{"formula": "H-covered Si₀.₅Ge₀.₅(100) surface (2×1, 1 H on each dimer atom)", "case": "etch step (*Ge)(*Si)(*SiH)GeH + HF(g) → (*Ge)(*SiH)GeHF + *SiH (HF breaking the Ge-Si back bond), reactive Ge (initial bond lengths to H, Si, Si, Ge of 1.54, 2.40, 2.46, 2.44 Å), scission of the 2.40 Å bond, 1.22 nm² supercell", "xc": "transition-state theory on rev-vdW-DF2//r2SCAN+rVV10", "remark": "r2SCAN+rVV10 missed its lab check on barriers; one random arrangement of the alloy", "log₁₀[r(1 Torr, 25 °C)/s⁻¹] for reaction from the gas phase (r per free site)": -21.3, "log₁₀[r(1 Torr, 250 °C)/s⁻¹] for reaction from the gas phase (r per free site)": -10.7, "log₁₀[r(1 Torr, 600 °C)/s⁻¹] for reaction from the gas phase (r per free site)": -5.0, "log10 of the forward rate constant (s⁻¹) at 25 °C, starting from the adsorbed reactant": -15.3, "log10 of the forward rate constant (s⁻¹) at 250 °C, starting from the adsorbed reactant": -3.7}
{"formula": "amorphous SiO₂ with an areal fluorine density of 4.1 atoms/nm²", "case": "etch step (*O)2SiF2 + HF(g) → (*O)SiF3 + *OH (HF breaking the Si-O back bond; once the site has reacted with 1 HF), central Si with r(Si–F) = 1.56, 1.57 Å and r(Si–O) = 1.60, 1.60 Å before reaction, scissile bond 1.60 Å, A_cell = 1.45 nm²", "xc": "transition-state theory on HSE06-D3(BJ)//r2SCAN+rVV10 with a CCSD(T) cluster correction", "remark": "r2SCAN+rVV10 missed its lab check on barriers; one patch of a glass that a learned potential made; one site of one small amorphous model; the surface is metastable, as it has a lower form", "log₁₀[r(1 Torr, 25 °C)/s⁻¹] for reaction from the gas phase (r per free site)": -14.8, "log₁₀[r(1 Torr, 250 °C)/s⁻¹] for reaction from the gas phase (r per free site)": -7.6, "log₁₀[r(1 Torr, 600 °C)/s⁻¹] for reaction from the gas phase (r per free site)": -3.7, "log10 of the forward rate constant (s⁻¹) at 25 °C, starting from the adsorbed reactant": -9.2, "log10 of the forward rate constant (s⁻¹) at 250 °C, starting from the adsorbed reactant": -0.2, "log10 of the forward rate constant (s⁻¹) at 600 °C, starting from the adsorbed reactant": 4.6}
{"formula": "silicon (100) surface in the 2×1 reconstruction with one hydrogen atom at each end of every dimer", "case": "etch step (*Si)2(*SiH)Si• + Cl2(g) → (*Si)2(*SiH)SiCl + Cl(g) (the dangling bond taking Cl from Cl2), simulation box with 1.18 nm² in-plane area", "xc": "transition-state theory on HSE06-D3(BJ)//r2SCAN+rVV10", "remark": "this method missed its lab check on barriers; its electronic state is in doubt; semilocal DFT tends to lower or remove radicals' barriers; without the halogen atom's spin-orbit coupling", "log₁₀[r(1 Torr, 25 °C)/s⁻¹] for reaction from the gas phase (r per free site)": 3.3, "log₁₀[r(1 Torr, 250 °C)/s⁻¹] for reaction from the gas phase (r per free site)": 3.0, "log₁₀[r(1 Torr, 600 °C)/s⁻¹] for reaction from the gas phase (r per free site)": 3.0}
{"formula": "hydroxylated α-Al₂O₃(0001), with 15.3 bridging OH per nm²", "case": "reaction O-Al(iBu)2* + H2O → O-Al(iBu)(OH)* + isobutane (co-reactant's ligand exchange; following O-H* + Al(iBu)3 → O-Al(iBu)2* + isobutane; the grafted Al is bonded to one O and one OH of the surface), simulation box cross-sectional area: 1.37 nm2", "xc": "transition-state theory on r2SCAN+rVV10", "remark": "this method missed its lab check on barriers", "log10 of the pseudo-first-order rate constant (s⁻¹) for reaction of a free site with the gas at 1 Torr and 100 °C": 1.3, "log10 of the pseudo-first-order rate constant (s⁻¹) for reaction of a free site with the gas at 1 Torr and 200 °C": 1.5, "log10 of the pseudo-first-order rate constant (s⁻¹) for reaction of a free site with the gas at 1 Torr and 300 °C": 1.6, "log10 of the pseudo-first-order rate constant (s⁻¹) for reaction of a free site with the gas at 1 Torr and 400 °C": 1.6, "log_10 k(100 °C) for barrier crossing by the adsorbed reactant (k in s⁻¹)": 2.5, "log_10 k(200 °C) for barrier crossing by the adsorbed reactant (k in s⁻¹)": 4.5}
{"formula": "2×1-reconstructed 3C-SiC(001) surface, otherwise fully H-terminated", "case": "reaction SiCl3CH3(g) → SiCl2CH3* + Cl* (dissociative adsorption) at the two atoms of one dimer (bare Si and bare Si), slab model with a 1.52 nm² lateral cell", "xc": "transition-state theory on HSE06-D3(BJ)//r2SCAN+rVV10", "remark": "r2SCAN+rVV10 missed its lab check on barriers", "log10 of the gas-surface reaction rate in s⁻¹ per free site at a reactant gas pressure of 1 Torr and 1100 °C": 2.9, "log10 of the gas-surface reaction rate in s⁻¹ per free site at a reactant gas pressure of 1 Torr and 1350 °C": 2.6, "log10 of the gas-surface reaction rate in s⁻¹ per free site at a reactant gas pressure of 1 Torr and 1600 °C": 2.5, "base-10 logarithm of the rate constant (s⁻¹) at 1100 °C, with the adsorbed state as the initial state": 11.4, "base-10 logarithm of the rate constant (s⁻¹) at 1350 °C, with the adsorbed state as the initial state": 11.5, "base-10 logarithm of the rate constant (s⁻¹) at 1600 °C, with the adsorbed state as the initial state": 11.5}
{"formula": "diamond (110) (H-terminated apart from the reacting site)", "case": "reaction C2H4(g) → C2H4* (addition to dangling bonds; one C atom bonds to each site) at two top atoms that face each other across a trough (bare C and bare C), slab model with a 1.07 nm² lateral cell", "xc": "transition-state theory on ωB97M-V//r2SCAN+rVV10", "remark": "r2SCAN+rVV10 missed its lab check on barriers", "log10 of the gas-surface reaction rate in s⁻¹ per free site at a reactant gas pressure of 1 Torr and 700 °C": 0.4, "log10 of the gas-surface reaction rate in s⁻¹ per free site at a reactant gas pressure of 1 Torr and 900 °C": 0.8, "log10 of the gas-surface reaction rate in s⁻¹ per free site at a reactant gas pressure of 1 Torr and 1100 °C": 1.1}
{"formula": "bare rutile SnO2(110)", "case": "etch step NF3(g) → 2 F (each on 1 Sn) + NF (on 1 O) (NF3 breaking its N-F bond), 1.29 nm² cell", "xc": "transition-state theory on RPBE//r2SCAN+rVV10", "remark": "not checked against measurements; sensitive to the slab's thickness", "log₁₀[r(1 Torr, 25 °C)/s⁻¹] for reaction from the gas phase (r per free site)": -5.4, "log₁₀[r(1 Torr, 250 °C)/s⁻¹] for reaction from the gas phase (r per free site)": -2.4, "log₁₀[r(1 Torr, 600 °C)/s⁻¹] for reaction from the gas phase (r per free site)": -0.6}
{"formula": "clean AlN(11-20)", "case": "reaction PH3(g) → PH2* + H* (dissociative adsorption; PH2 goes to the Al atom and H to the N atom) at two bonded surface atoms (bare Al and bare N), 1.07 nm² cell", "xc": "transition-state theory on HSE06-D3(BJ)//r2SCAN+rVV10", "remark": "r2SCAN+rVV10 missed its lab check on barriers", "log10 of the pseudo-first-order rate constant (s⁻¹) for reaction of a free site with the gas at 1 Torr and 1100 °C": 2.9, "log10 of the pseudo-first-order rate constant (s⁻¹) for reaction of a free site with the gas at 1 Torr and 1350 °C": 3.1, "log10 of the pseudo-first-order rate constant (s⁻¹) for reaction of a free site with the gas at 1 Torr and 1600 °C": 3.2, "log_10 k(1100 °C) for barrier crossing by the adsorbed reactant (k in s⁻¹)": 9.0, "log_10 k(1350 °C) for barrier crossing by the adsorbed reactant (k in s⁻¹)": 9.6, "log_10 k(1600 °C) for barrier crossing by the adsorbed reactant (k in s⁻¹)": 10.1}
{"formula": "ScF3(100) at its fivefold site", "case": "ligand transfer F* + SOCl2 → Cl* + SOFCl, which hands Cl to a top Sc atom (originally bonded to 5 F), 1.62 nm² cell", "xc": "transition-state theory on r2SCAN+rVV10", "remark": "this method missed its lab check on barriers; a lower path may exist; the products lie above the transition state", "log10 of the rate of passing over the activation barrier in s⁻¹ per available site, gas reactant at 1 Torr, 250 °C": 2.9, "log10 of the rate of passing over the activation barrier in s⁻¹ per available site, gas reactant at 1 Torr, 350 °C": 2.5, "base-10 logarithm of the forward rate constant in s⁻¹ at 150 °C, with the adsorbed state as the initial state": 2.6, "base-10 logarithm of the forward rate constant in s⁻¹ at 250 °C, with the adsorbed state as the initial state": 4.5, "base-10 logarithm of the forward rate constant in s⁻¹ at 350 °C, with the adsorbed state as the initial state": 5.7}
{"formula": "Ge(111):H (1 H per top Ge)", "case": "etch step (*Ge)GeHF2 + H2O(g) → *GeH + GeHF2(OH)(g) (H2O breaking the last Ge-Ge back bond), simulation box with 1.25 nm² in-plane area", "xc": "transition-state theory on HSE06-D3(BJ)//r2SCAN+rVV10", "remark": "r2SCAN+rVV10 missed its lab check on barriers", "log₁₀[r(1 Torr, 25 °C)/s⁻¹] for reaction from the gas phase (r per free site)": -23.6, "log₁₀[r(1 Torr, 250 °C)/s⁻¹] for reaction from the gas phase (r per free site)": -12.3, "log₁₀[r(1 Torr, 600 °C)/s⁻¹] for reaction from the gas phase (r per free site)": -6.0, "log10 of the forward rate constant (s⁻¹) at 25 °C, starting from the adsorbed reactant": -17.9, "log10 of the forward rate constant (s⁻¹) at 250 °C, starting from the adsorbed reactant": -5.1}
{"formula": "β-Si3N4(0001) with 6.0 NH2 and 6.0 NH per nm²", "case": "reaction N-H* + VCl4 → N-VCl3* + HCl (first ligand exchange), 1.50 nm² cell", "xc": "transition-state theory on rev-vdW-DF2//r2SCAN+rVV10", "remark": "r2SCAN+rVV10 missed its lab check on barriers; a lower path may exist", "log10 of the gas-surface reaction rate in s⁻¹ per free site at a reactant gas pressure of 1 Torr and 100 °C": -0.1, "log10 of the gas-surface reaction rate in s⁻¹ per free site at a reactant gas pressure of 1 Torr and 200 °C": 0.0, "log10 of the gas-surface reaction rate in s⁻¹ per free site at a reactant gas pressure of 1 Torr and 300 °C": 0.1, "log10 of the gas-surface reaction rate in s⁻¹ per free site at a reactant gas pressure of 1 Torr and 400 °C": 0.2, "base-10 logarithm of the rate constant (s⁻¹) at 100 °C, with the adsorbed state as the initial state": 2.6, "base-10 logarithm of the rate constant (s⁻¹) at 200 °C, with the adsorbed state as the initial state": 4.8}
{"formula": "fluorine-terminated bixbyite-type In₂O₃(111) with a F surface density of 3.4 nm⁻²", "case": "ligand transfer F* + SiCl3(CH3) → Cl* + SiFCl2(CH3), which hands Cl to a top In atom (originally bonded to 3 O and 3 F), periodic surface cell, 1.78 nm² in area", "xc": "transition-state theory on HSE06-D3(BJ)//r2SCAN+rVV10", "remark": "r2SCAN+rVV10 missed its lab check on barriers", "log10 of the rate of passing over the activation barrier in s⁻¹ per available site, gas reactant at 1 Torr, 150 °C": -3.0, "log10 of the rate of passing over the activation barrier in s⁻¹ per available site, gas reactant at 1 Torr, 250 °C": -2.4, "log10 of the rate of passing over the activation barrier in s⁻¹ per available site, gas reactant at 1 Torr, 350 °C": -1.9}